Computed values

rev-vdW-DF2 predicts that CH3O on Ru(10-15) in the presence of preadsorbed Cp (1.8 × 10¹⁴ cm⁻²) (1.69 nm² cell) (remark: this method missed its lab check on clean surfaces) has a formation energy (against CH4(g), H2O(g) and H2(g)) of 0.08 eV.

r²SCAN predicts that a suspended 0.64 nm diameter [001]-oriented nanowire of Ta2Si (space group I4/mcm) (10 atoms per repeat, as Ta6Si4) (remark: this method missed its lab check on elements' work functions; magnetic here, unlike the bulk, perhaps spuriously; counted from a Fermi level inside its gap) has a work function of 3.75 eV.

r2SCAN on HSE06 geometries gives Rh on Si's site in 4H-SiC (space group P63mc) (4H polytype, charge -2, spin 3/2, on the hexagonal site of Si, about C3v symmetry, nucleus: Si with 4 C at 1.82 to 1.91 Å, 3.09 Å from the atom with the most spin, mean of 3 alike) (remark: the isotropic part lacks core polarization) an isotropic ²⁹Si hyperfine coupling a of -6.49 MHz and an axial ²⁹Si hyperfine coupling b (A∥ = a + 2b) of 0.36 MHz.

r2SCAN+rVV10 predicts that one He atom in As2Se3 in non-crystalline form (at one cell's bottleneck, centred 1.68 Å from the nearest atom of the undisturbed glass, closest contact He to As 2.70 Å) (remark: not checked against measurements; a learned potential made the glass; a lower path may be missing) has a barrier to permeation (highest point of the easiest path through the glass, relative to the free gas) of 0.55 eV, a barrier to diffusion (highest point of the easiest path through the glass, relative to the lowest site) of 0.53 eV and a zero-point correction to the barrier to permeation of 0.04 eV.

LAK on r2SCAN geometries gives a Zn atom (bonded to 4 O; 2.85 Å from the defect) at interstitial H (charge +1; as a hydroxyl; nearest metals Zn at 2.3 Å, Zn at 2.3 Å, Zn at 2.6 Å, Zn at 2.9 Å and In at 3.0 Å) in amorphous ternary oxide containing indium and zinc in a mole ratio of 1 to 1 (remark: such values missed their lab check; a learned potential made the glass; the sign means little, as η is near 1) a quadrupole coupling C_Q of ⁶⁷Zn of 21.5 MHz.

harmonic transition-state theory on rev-vdW-DF2 gives the formation of Co(CH2CHCH2)(CO)2* and CO* from Co(CH2CHCH2)(CO)3* on the Si-terminated (111) face of CoSi2 precoated with silicon at 16.1 at./nm² (1.49 nm² cell) (remark: this method missed its lab check on clean surfaces' barriers; the barrier may be too high, as the path starts above the reactants' lowest state; only an estimate, as no saddle converged; may be too fast, as any rise to the separated fragments isn't counted) a log10 of the forward rate constant in s⁻¹ (200 °C) of 5.3, a log10 of the forward rate constant in s⁻¹ (300 °C) of 7.0, a log10 of the forward rate constant in s⁻¹ (400 °C) of 8.2 and a log10 of the reaction probability per collision from the gas (300 °C) of -3.2.

PBEsol ΔSCF on r2SCAN geometries predicts that a defect pair of Mg on the Al site and Ca on the La site in rhombohedral AlLaO3 (charge 0, atom: Ca with 10 O at 2.32 to 2.93 Å, part of the defect) (remark: such values missed their lab check, which had only other elements) has a core-level Ca 2p binding-energy shift (relative to Ca on La's site at charge -1) of -0.25 eV.

HSE gives Fe on the Al site in AlN (charge 0, spin 5/2, about C3v symmetry, nucleus: Fe with 4 N at 1.95 to 1.97 Å, part of the defect and with the most spin) (remark: transition-metal guests' couplings missed their lab check; the orbital term is left out, and may be large) a principal ⁵⁷Fe hyperfine value (smallest in size) of -15.2 MHz, a principal ⁵⁷Fe hyperfine value (middle in size) of -15.3 MHz, a principal ⁵⁷Fe hyperfine value (largest in size) of -15.3 MHz and a core-polarization part of the isotropic ⁵⁷Fe hyperfine coupling of -27.2 MHz.

transition-state theory on rev-vdW-DF2//r2SCAN+rVV10 predicts that the etch step (*O)2SiF2 + Cl2(g) → (*O)SiClF2 + *OCl (Cl2 breaking the Si-O back bond; once the site has reacted with 1 HF) on α-cristobalite SiO2(101) with a surface fluorine density of 4.9 nm⁻² (1.63 nm² cell) (remark: r2SCAN+rVV10 missed its lab check on barriers; a higher saddle may lie on the way; a lower path may exist) has a log10 of the rate of crossing the barrier in s⁻¹ (from the gas at 1 Torr, per free site, 25 °C) of -35.8, a log10 of the rate of crossing the barrier in s⁻¹ (from the gas at 1 Torr, per free site, 250 °C) of -19.6, a log10 of the rate of crossing the barrier in s⁻¹ (from the gas at 1 Torr, per free site, 600 °C) of -10.8, a log10 of the rate constant of crossing the barrier in s⁻¹ (from the adsorbed state, 25 °C) of -29.8 and a log10 of the rate constant of crossing the barrier in s⁻¹ (from the adsorbed state, 250 °C) of -12.2.

rev-vdW-DF2 gives an isolated Pt adatom on clean m-ZrO2(-111) (remark: the same calculation in r2SCAN+rVV10 missed its lab check on barriers; the adatom is metastable, as it's lower once it enters or rearranges the surface; it may sink or react before it hops) a hopping diffusion barrier in the easiest direction of 0.889 eV.

TASK predicts that V_O near the a-Al2O3/β-Ga2O3(-201) interface (1.1 Å into the β-Ga2O3 from interface 1, at a site bonded to 3 Ga) (remark: one site in one model; not converged with the cell's size; the same calculation in HSE06 missed its lab check) has a transition level above valence band of β-Ga2O3 (+2/0) of 1.57 eV.

harmonic transition-state theory on RPBE//rev-vdW-DF2 gives the reaction Ta(NH2)Cp(CO)3* → TaCp(CO)3* + NH2* on N-terminated ε-TaN(10-11) a log10 of the forward rate constant in s⁻¹ (200 °C) of 12.9, a log10 of the forward rate constant in s⁻¹ (300 °C) of 12.9, a log10 of the forward rate constant in s⁻¹ (400 °C) of 12.9 and a log10 of the backward rate constant in s⁻¹ (300 °C, per site at unit coverages) of -3.9.

HSE06 on r2SCAN geometries predicts that an O atom (bonded to 2 In and 1 Ga; 3.64 Å from the defect) at an O vacancy (charge +2; the missing O was bonded to 1 In and 2 Ga; nearest metals Ga at 2.1 Å, Ga at 2.2 Å, In at 2.3 Å, Ga at 3.2 Å and In at 3.5 Å) in amorphous ternary oxide containing indium and gallium in a mole ratio of 2 to 1 (remark: such values missed their lab check; a learned potential made the glass) has a quadrupole coupling C_Q of ¹⁷O of -3.01 MHz.

BEEF-vdW on rev-vdW-DF2 geometries predicts that an ordered monolayer of the amine C10H6F17N (R-NH2 → RNH2*, R = 1H,1H,2H,2H-perfluorodecyl) on clean silver (111) surface (remark: this kind of calculation missed its lab check) has a packing density with the lowest energy per molecule (out of 2.32, 2.78 and 3.47) of 3.47 molecules/nm².

transition-state theory on r2SCAN+rVV10 gives the reaction La-O + H2S → La-SH + H-O of one molecule with one La-O bond in La2Si2O7 in non-crystalline form (at one 2.43 Å bond picked as typical, with the attacked La bonded to 6 O, and the leaving O to 1 Si and 2 La at angles of 116° and 136° to the bond) (remark: not checked against measurements; a learned potential made the glass; other bonds change too; rough, as the saddle's unstable mode wasn't resolved; the attacked bond doesn't fully break; a higher saddle may lie on the way; no tunnelling or back reaction) a log10 of the prefactor in s⁻¹ (including the zero-point term, 25 °C) of 13.0, a log10 of the prefactor in s⁻¹ (including the zero-point term, 400 °C) of 12.8 and a log10 of the prefactor in s⁻¹ (including the zero-point term, 900 °C) of 12.7.

HSE predicts that substitutional Pd in C (space group Fd-3m) (in its lowest form at each charge) (remark: the spin is unsure) has a transition level above the valence band top at a hydrostatic volume change of -1.5% (+1/0) of 2.279 eV, a transition level above the valence band top at a hydrostatic volume change of +1.5% (+1/0) of 2.224 eV, a transition level above the valence band top at -2% biaxial strain in the (001) plane in the most favourable orientation (+1/0) of 2.183 eV, a transition level above the valence band top at +2% biaxial strain in the (001) plane in the most favourable orientation (+1/0) of 1.924 eV, a transition level above the valence band top at -1% strain under uniaxial stress along [110] in the most favourable orientation (+1/0) of 2.198 eV and a transition level above the valence band top at +1% strain under uniaxial stress along [110] in the most favourable orientation (+1/0) of 2.219 eV.

RPBE//rev-vdW-DF2 gives the surface reaction CNH_ads → NH_ads + C_ads over Pt(111) (remark: not checked against measurements) a reaction energy (each species adsorbed separately) of 0.45 eV.

RPBE on rescaled r2SCAN geometries predicts that a H interstitial defect in Ti5Si3 (space group P63/mcm) (under 1 bar of H2, if no compound forms) (remark: not checked against measurements) has a log10 of the solubility in H atoms per host atom (800 °C) of -2.1.

DD-RSH-CAM predicts that B on the Te site in CdMg3Te4 (space group P-43m) (an ordered alloy) (remark: spin-orbit coupling matters here, and is left out) has a transition level above valence band (-1/-2) of 2.66 eV and a transition level below conduction band (-1/-2) of 0.69 eV.

r²SCAN gives Cu diffusing by the vacancy mechanism in IrSi (space group Pnma) (on Ir's site, paired with a vacancy of Ir, axes b < a < c) (remark: not checked against measurements; an upper bound; activation energies built on it missed their lab check) a migration barrier (along [010]) of 3.16 eV, a upper bound on the migration barrier (in all three dimensions) of 3.20 eV and a top of the highest hop in which the guest moves (above the lowest guest-vacancy pair) of 2.36 eV.

r2SCAN with semicore states gives a Zn atom (bonded to 4 O at 1.92 to 2.03 Å) in non-crystalline In–Ga–Zn oxide with [In]:[Ga]:[Zn] = 2:1:3 (defect-free, quenched sample 7) (remark: such values missed their lab check; a learned potential made the glass) a quadrupole coupling C_Q of ⁶⁷Zn of 25.2 MHz.

optB88-vdW//rev-vdW-DF2 gives SiCl4(ads) → SiCl3(ads) + Cl(ads) on Mo3Si(110) (Si termination, Si precoverage 5.9 nm⁻²) (1.35 nm² cell) (remark: the same calculation in rev-vdW-DF2 missed its lab check on clean surfaces' barriers; the clean surface's value is doubtful; it binds differently on the clean surface) an energy of the transition state less that on the clean surface, both relative to the gas of 0.79 eV.

RPBE//rev-vdW-DF2 predicts that *CCHCHCHCHC → *CCHCHCHCC + *H on Ir(111) predosed with nitrogen to 3.9 atoms nm⁻² (1.03 nm² cell) (remark: the layer rearranges into a higher form than its reference, and a lower one may exist) has an activation barrier from the adsorbed reactant of 1.32 eV.

r²SCAN predicts that an H atom (of a hydroxyl; nearest O at 0.973 and 2.31 Å; its O has Ga at 2.10 Å (which has 5 O), In at 2.14 Å (5 O), In at 2.33 Å (6 O)) at interstitial H (charge -1; as a hydroxyl; nearest metals Ga at 2.6 Å, In at 2.7 Å, In at 2.8 Å, In at 3.0 Å and In at 3.4 Å) in non-crystalline In–Ga–Zn oxide with [In]:[Ga]:[Zn] = 3:2:1 (remark: such values missed their lab check, which had only other elements; a learned potential made the glass; it may ionize in a larger cell; metals trap two of the electrons, and in HSE06 such forms are almost never as stable as charge +1) has a quadrupole coupling C_Q of ²H of 0.274 MHz and a field-gradient asymmetry η of 0.03.

HISS + one-dimensional multiphonon theory with HSE06 coupling predicts that a defect pair of an As vacancy and Si on the As site in GaAs (net spin 0 μB at charge 0 and 1 μB at charge -1) (remark: one charge is never the lowest (negative U); such values missed their lab check badly, and real capture can be far faster) has a direct multiphonon capture cross-section at 300 K (electron capture at charge 0) of 1.7e-15 cm².

HSE predicts that a defect pair of F on the N site and Be on the Ga site in GaN (in its lowest form at each charge) (remark: not checked against measurements) has a change in formation energy at a hydrostatic volume change of -1.5% (charge +1, Fermi level at the valence band top) of -29 meV, a change in formation energy at a hydrostatic volume change of +1.5% (charge +1, Fermi level at the valence band top) of 21 meV, a change in formation energy at -2% biaxial strain in the (001) plane (charge +1, Fermi level at the valence band top) of 36 meV, a change in formation energy at +2% biaxial strain in the (001) plane (charge +1, Fermi level at the valence band top) of 31 meV, a change in formation energy at -1% strain under uniaxial stress along [100] in the most favourable orientation (charge +1, Fermi level at the valence band top) of 10 meV and a change in formation energy at +1% strain under uniaxial stress along [100] in the most favourable orientation (charge +1, Fermi level at the valence band top) of 2 meV.

HSE06 ΔSCF on r2SCAN+rVV10 geometries gives a C atom (in C2H6N; bonded to 3 H and N; one of 2 alike) of the adsorbed product of the step Zr(NMe2)4 → Zr(NMe2)3* + NMe2* on clean (-111) face of HfO2 in the monoclinic phase (coverage 0.76 per nm²) (remark: its lab check passed, but had no case like this; the product may have lower forms) a core-level C 1s binding energy (from the vacuum level of the adsorbate-free surface, calibrated to one measured line) of 289.88 eV.

HISS gives an O vacancy with added N near the interface of amorphous Hf0.5Zr0.5O2 on amorphous SiO2 (1.2 Å into the amorphous Hf0.5Zr0.5O2 from interface 1) (remark: one site in one model; the defect moves or rebonds away from this site; includes a wider rearrangement of the stack; not checked against measurements) a binding energy (positive if bound) relative to a free N atom (charge +1 before and after) of 3.82 eV.

CCSD(T) with measured sublimation enthalpies predicts that the reaction WCl5(g) + 5/2 HCHO(g) → W(s) + 5/2 CO(g) + 5 HCl(g) has a reaction enthalpy at 298 K of -0.17 eV.

r²SCAN predicts that the Σ67 (337)[1-10] symmetric tilt grain boundary in rock-salt MgO (remark: not checked against measurements) has a work of separation to the crystal's plain, relaxed faces of 4.34 J/m² and a work of cleaving the perfect crystal on the boundary's planes of 6.93 J/m².

r²SCAN gives an N(Si)2(Ga) dangling-bond defect near the interfaces of Si3N4 with the polar faces of Al0.25Ga0.75N (1.4 Å into the amorphous Si3N4 from interface 1, the metal face, (0001), of Al0.25Ga0.75N against Si3N4, total charge 0, reaction: N-H + H′2 → N-H′ + HH′) (remark: one path at one site in one model; more than one step, with one saddle converged; not checked against measurements) a forward barrier of 1.66 eV and a reverse barrier of 1.66 eV.

PBE0-D3(BJ) on r2SCAN+rVV10 geometries predicts that the reaction Sr-O + NH3 → Sr-NH2 + H-O of one molecule with one Sr-O bond in SrTiO3 in non-crystalline form (at one 2.5 Å bond picked as typical, with the attacked Sr bonded to 8 O, and the leaving O to 1 Ti and 4 Sr at angles of 87°, 95°, 104° and 105° to the bond) (remark: a learned potential made the glass) has a calculated gap of the cell at Γ (before the molecule comes) of 5.65 eV and a calculated gap of the cell at Γ (with the molecule beside it, before it reacts) of 5.60 eV.